First-principles data

We ran HSE on a C-on-O substitution in orthorhombic CsOH (caesium hydroxide) (Pnma) (remark: further charges may be stable) and found that its transition level above valence band (0/-1) is 4.19 eV and its transition level below conduction band (0/-1) is 1.24 eV.
We ran r2SCAN+rVV10 on the (011) facet of orthorhombic Cs2MnSnTe4 (Fddd) (top layer Cs, then Te, from the bulk band edges) and found that its ionization energy is 4.0 eV.
When the (001) facet of monoclinic Sr2Ag3Au (Cm) (top layer Ag, then SrAu) is calculated with r²SCAN, the work function is 3.4 eV.
When the Ti vacancy in titanium(IV) oxide-II (Pbcn) (in the growth that favours it most) is calculated with r2SCAN with HSE06 band edges, the formation energy with Fermi level at valence band top (charge +2) is 4.16 eV, the formation energy with Fermi level at valence band top (charge +1) is 4.70 eV, the formation energy with Fermi level at valence band top (charge 0) is 6.29 eV, the formation energy with Fermi level at valence band top (charge -1) is 8.11 eV, the formation energy with Fermi level at valence band top (charge -2) is 9.70 eV and the formation energy with Fermi level at valence band top (charge -4) is 11.88 eV.
We ran HSE on a F-on-Te substitution in tetragonal ordered CdTe0.5Se0.25S0.25 (I-42m) (remark: further charges may be stable) and found that its transition level above valence band (+1/-1) is 1.33 eV and its transition level below conduction band (+1/-1) is 0.05 eV.
We ran r²SCAN on Nb2VO6 (P42/mnm) and found that its volume is 11 Å³/atom.
We ran r2SCAN+U on the (110) facet of orthorhombic ScMoO4 (Pbcn) (top layer O, then Mo, from the bulk band edges) and found that its ionization energy is 5.6 eV.
We ran r²SCAN on the (10-11) facet of hexagonal HoHg3 (P6_3/mmc) (top layer 2 Hg, then HoHg) and found that its outer atoms move out from slab middle (Hg) is -0.04 Å.
We ran r²SCAN on the (100) surface of NdIrSi (P213) (ending in Si over Nd) and found that its surface energy is 1.6 J/m2.
When the neutral Nb vacancy in hexagonal Nb4GaC2P (P-6m2) (site 2g at 0 0 0.36, Nb-rich) is calculated with r²SCAN, the unrelaxed formation energy is 3.81 eV and the change of net moment is 0.0 μB.
When the (010) facet of monoclinic dicopper tin trisulfide (top layer S, then 2 Cu) is calculated with r²SCAN, the work function is 5.6 eV.
We ran r²SCAN on a disordered solid solution of Hf0.625Mo0.375O2 (P2_1/c) and found that its formation energy is -3.1 eV/atom.
We ran r2SCAN+rVV10 on CuVO(SeO3)2 (P21/c) and found that its layer thickness between outermost nuclei is 5.79 Å, its layer spacing in the crystal is 7.72 Å and its shortest contact between layers is 2.86 Å.
When H vacancy in ZnC6H2O4N2·2H2O (P-1) (site 2i at 0.2 0.75 0.64) is calculated with r2SCAN+rVV10 with HSE06 band edges (remark: further charges may be stable), the unpaired electrons (charge +1) is 0.00, the unpaired electrons (charge 0) is 1 and the unpaired electrons (charge -1) is 0.00.
When the P vacancy in orthorhombic MgCuP (Pnma) is calculated with DD-RSH-CAM, the transition level above valence band (+1/0) is 0.50 eV and the transition level below conduction band (+1/0) is 0.00 eV.
We ran HSE on a La-on-Sr substitution in monoclinic Sr2Bi2O2S3 (C2/m) and found that its transition level above valence band (+1/-1) is 1.84 eV and its transition level below conduction band (+1/-1) is 0.23 eV.
When the (11-1) surface of MoSi2O6 (C2/c) (ending in O over Si) is calculated with r2SCAN+U, the surface energy is 0.9 J/m2.
We ran r2SCAN+rVV10 with HSE06 band edges on a N-on-S substitution in I-copper tungsten sulfide (in the growth that favours it most) and found that its formation energy with Fermi level at valence band top (charge +1) is 3.09 eV, its formation energy with Fermi level at valence band top (charge 0) is 2.88 eV and its formation energy with Fermi level at valence band top (charge -1) is 3.87 eV.
We ran r²SCAN on the (010) facet of monoclinic Bi3InMo2O12 (C2/c) (top layer 4 O, then 2 Mo, Bi, 4 O (out of 6 O), 2 O (out of 6 O), 2 Bi, In and 2 O) and found that its surface energy is 0.6 J/m2.
We ran r2SCAN+rVV10 on the (100) facet of orthorhombic Cd2SnAs4 (Pnma) (top layer As, then Cd2SnAs) and found that its outer atoms move out from slab middle (As) is -0.01 Å.
When a Sr-on-Cs substitution in orthorhombic CsOH·2H2O (Pca2_1) (site 4a at 0.15 0.4 0.39) is calculated with DD-RSH-CAM, the transition level above valence band (+1/0) is 8.11 eV, the transition level below conduction band (+1/0) is 1.31 eV, the transition level above valence band (0/-1) is 8.39 eV and the transition level below conduction band (0/-1) is 1.03 eV.
When the (001) facet of triclinic LuV2O6 (P-1) (top layer O, then O and V) is calculated with r2SCAN+U, the moment within spheres of topmost atoms (V) is 0.68 μB.
When the (01-12) facet of rhombohedral Mo6Fe7 (R-3m) (top layer Mo2Fe2, then Fe, Mo, Fe, Mo, Fe, Mo2Fe2 and MoFe2) is calculated with r²SCAN, the surface energy is 2.7 J/m2.
When an O self-interstitial in molybdic anhydride-II (P2_1/m) (in equilibrium with the phases into which the crystal would decompose) is calculated with r2SCAN+rVV10 with HSE06 band edges, the formation energy with Fermi level in mid gap is 2.07 eV.
When As on Si's site next to Ge on Si's site in diamond cubic Si (Fd-3m) is calculated with HSE, the binding energy (positive if they attract) (As_Si(+1) + Ge_Si(0) → As_Si–Ge_Si(+1)) is 0.01 eV.
We ran r2SCAN+rVV10 with HSE06 band edges on the Te vacancy in rhombohedral ordered Mg0.5Zn0.5Te0.5Se0.5 (R3m) and found that its transition level above valence band (+2/0) is 1.08 eV, its transition level below conduction band (+2/0) is 1.45 eV, its transition level above valence band (0/-1) is 1.93 eV, its transition level below conduction band (0/-1) is 0.60 eV, its transition level above valence band (-1/-2) is 1.95 eV and its transition level below conduction band (-1/-2) is 0.59 eV.
We ran r²SCAN on the (001) facet of orthorhombic CaRuO4 (Pbcn) (top layer O, then O and CaRu) and found that its moment within spheres of topmost atoms (Ru) is 0.78 μB.
We ran r2SCAN with HSE06 band edges on La2MgTiO6 (P21/c) (remark: only lower bounds) and found that its p type limit above valence band is 1.61 eV and its n type limit below conduction band is 0.30 eV.
We ran r²SCAN on the (001) facet of orthorhombic La2Ni3 (Cmce) (top layer La, then 2 Ni) and found that its work function is 2.1 eV.
When a F self-interstitial in elpasolite Cs2NaScF6 is calculated with r2SCAN with HSE06 band edges, the unpaired electrons (charge +1) is 0.00, the unpaired electrons (charge 0) is 1 and the unpaired electrons (charge -1) is 0.00.
We ran r2SCAN with HSE06 band edges on Ga vacancy in zinc-blende GaN (F-43m) (in the growth that favours it most) and found that its formation energy with Fermi level in mid gap is 6.96 eV.
We ran r²SCAN on Ga/Mo site exchange in hexagonal Mo2Ga2C (P6_3/mmc) (charge: 0) (remark: ends as another defect, in which an exchanged atom lies far from the site that it was given) and found that its energy to exchange two nearby atoms is 3.79 eV.